Calculated properties

According to r2SCAN, the (001) AuAg2Y3 surface (P4/mmm) (terminated by Ag over Y) has a workfunction of 4.06 eV.